Within HSE, rock salt CeSb is found to have a calculated band gap of 0.00 eV. In the lab, CeSb (Fm-3m) shows a band gap of 0 eV (a metal, no gap).
Within HSE, a (111) slab of GaRh3 (thickness ≈ 13 Å, Pt substituted for the outermost Ga) is found to have a calculated band gap of 0.00 eV.